| Compound | Symmetry | Method | Result |
|---|---|---|---|
| GaZn₂Rh₄Hf | P4/mmm | DFT (PBEsol) | c33 292.6 GPa; c44 105.2 GPa; VRH Poisson's ratio 0.314; isotropic aggregate VP 5.272 km s⁻¹; vt (polycrystal) 2.745 km s⁻¹; Debye temperature derived from elastic moduli 379.4 K |
| AlGa₂ZnBa | I4̄m2 | HSE06 hybrid DFT | c33 90.91 GPa; c44 54.85 GPa; VRH Poisson's ratio 0.185; isotropic aggregate VP 4.479 km s⁻¹; vt (polycrystal) 2.785 km s⁻¹; Debye temperature derived from elastic moduli 324.3 K |
| BaCu2P4 | I4/mmm | DFT (PBEsol) | c33 119.8 GPa; c44 30.92 GPa; VRH Poisson's ratio 0.354; isotropic aggregate VP 5.049 km s⁻¹; vt (polycrystal) 2.401 km s⁻¹; Debye temperature derived from elastic moduli 304.2 K |
| CdSrAg₂Cl₆ | R3 | DFT (PBEsol) | c33 49.96 GPa; c44 8.76 GPa; VRH Poisson's ratio 0.413; isotropic aggregate VP 3.546 km s⁻¹; vt (polycrystal) 1.365 km s⁻¹; Debye temperature derived from elastic moduli 157.7 K |
| ordered Ge₀.₅Sn₀.₅S₁.₅Te₀.₅ | P3m1 | rVV10 | c33 38.59 GPa; c44 7.76 GPa; VRH Poisson's ratio 0.359 |
| Al₂Co₃Mg | P4/mmm | DFT (PBEsol) | c33 244.3 GPa; c44 126.8 GPa; direction-averaged Drude plasma frequency 4.228 eV; basal-plane Drude plasma energy ħω_p 4.410 eV; Drude ħω_p (c-axis component) 3.839 eV; bulk resistivity × MFP, directional mean 14.13 10⁻¹⁶ Ω m² |
| AlIn₂La | P4/mmm | DFT (PBEsol) | c33 108.4 GPa; c44 40.04 GPa; direction-averaged Drude plasma frequency 5.792 eV; basal-plane Drude plasma energy ħω_p 5.961 eV; Drude ħω_p (c-axis component) 5.439 eV; bulk resistivity × MFP, directional mean 11.65 10⁻¹⁶ Ω m² |
| Sc2TiAlO | P4/mmm | DFT (PBEsol) | c33 246.8 GPa; c44 74.59 GPa; VRH Poisson's ratio 0.257; isotropic aggregate VP 7.505 km s⁻¹; vt (polycrystal) 4.293 km s⁻¹; Debye temperature derived from elastic moduli 571.2 K |